Crystal, Symmetry, System, Functional, Remark, Result
NaSn5, P-421m, -, DFT-LDA, doubtful, N(E) within ~0.4 eV of EF 0.250 states/eV per atom
tantalum sulfide (TaS2), -, "neutral Ta-site vacancy in a sheet, supercell of 36 atoms", WC, doubtful, N(E) within ~0.4 eV of EF 0.597 states/eV per atom
InGaAsSb, R3m, "Ge substituting for Sb, 1 in 7", DFT (PBE), -, N(E) within ~0.4 eV of EF 0.157 states/eV per atom
WSiC2, P6_3mc, -, r2SCAN meta-GGA, -, N(E) within ~0.4 eV of EF 0.430 states/eV per atom
hafnium zirconium nitride (Hf3ZrN4), Cmmm, (001) biaxial strain ε = +0.75% (a {110} plane of the underlying cubic structure), DFT (PBE), -, N(E) within ~0.4 eV of EF 0.295 states/eV per atom
NiGaS2BrCl, -, sheet, r2SCAN meta-GGA, -, N(E) within ~0.4 eV of EF 0.321 states/eV per atom; maximum spin magnetic moment on a single atom 0.176 Bohr magnetons; mixing enthalpy ΔH_mix with respect to NiGaS2Br2 and NiGaS2Cl2 in the same 2D structure -1.651 meV per atom
zinc-blende GaBi, F-43m, -, r2SCAN meta-GGA, -, N(E) within ~0.4 eV of EF 0.078 states/eV per atom
tantalum niobium nitride (TaNb5N6), R32, -, DFT (PBEsol), -, N(E) within ~0.4 eV of EF 0.119 states/eV per atom
niobium tungsten molybdenum sulfide (NbW2MoS8), P3m1, "neutral Nb-on-W antisite defect (site 1 of 2), supercell of 36 atoms", PBE+D3(BJ), doubtful, N(E) within ~0.4 eV of EF 0.263 states/eV per atom
zirconium titanium nitride (ZrTiN2), Cmmm, "substitutional Sn impurity at the Ti site (site 2 of 2), 25% Sn doping", r2SCAN meta-GGA, -, N(E) within ~0.4 eV of EF 0.320 states/eV per atom
vanadium sulfide (V3S4), P6_3/m, "neutral S-site vacancy (6-fold site), supercell of 28 atoms", rev-vdW-DF2, -, N(E) within ~0.4 eV of EF 0.619 states/eV per atom
cubic VC, -, "neutral O in an interstitial position, supercell of 32 atoms", DFT (PBEsol), -, N(E) within ~0.4 eV of EF 0.465 states/eV per atom